Computed values

formula & symmetry & theory & absorptive part of the interband relative permittivity at 3 eV & absorptive part of the interband relative permittivity at 5 eV \\
\hline
TaFe$_4$ & I4/m, No. 87 & r2SCAN & 19 & 11 \\